Simulation summary

According to HSE06, Ba2V3O9 (P2_1, #4) has a calculated HOMO-LUMO gap of 2.886 eV.
According to r²SCAN+rVV10, a two-dimensional crystal of SnCl2 (C2/m, #12) (1L) has a cleavage energy E_cl of 0.33 J/m^2.
According to HISS, the (100) surface of La5NiTe2 (Pbam) (12.1 Å film) has a calculated energy gap of 0.00 eV.
According to PBEsol, a Vac(As)[0] center (site 4 of 8) in In7AlAs8 (R3m, #160) (calculated in a cell of 48 atoms) (remark: doubtful: the moment doesn't fit the electron count, so bands are partly filled on this k-mesh) has a calculated HOMO-LUMO gap of 0.000 eV.
At the LAK level, BaSrAgSbO6 (I-4) shows a calculated energy gap of 0.99 eV.
At the PET-MAD-S 1.6+D3(BJ) (machine-learned potential) level, BaSrIn2Al2Te8 (P422, #89) shows a formation enthalpy of -1.01 eV per atom.
According to r²SCAN+rVV10, a Vac(Hg)[0] center in Hg2NiTeO6 (R-3, #148) (40-atom host supercell, chemical potentials taken from the elemental phases) (remark: not the ground state; doubtful: it includes the strain energy of another functional's geometry) has a defect formation enthalpy ΔH_f of 3.48 eV.
According to r²SCAN, the (010) surface of La3PdGe3 (Imm2) (10.8 Å film) has a calculated energy gap of 0.00 eV.
At the HSE06 level, Ba2Fe3CuGa10 (Cm, #8) (remark: doubtful) shows an E_mix (ref. BaFe2Ga5 and BaCu2Ga5, both Immm) of -2.758 meV atom⁻¹.
According to PET-OMAD-S (machine-learned potential), the (11-20) face of Mg2CdHgTe4 (P3m1, #156) (t_film = 4.6 Å) has a surface energy γ of 0.24 J/m^2.
At the r²SCAN level, a Bi(Nb) center in A15 Nb3Sn (1 of 24 replaced) (remark: doubtful: it includes the strain energy of another functional's geometry) shows a ΔE_sub of 1.21 eV.
According to r²SCAN, Pb4Sn4Se2Te3S3 (C2/m, #12) has a formation enthalpy of -0.45 eV per atom.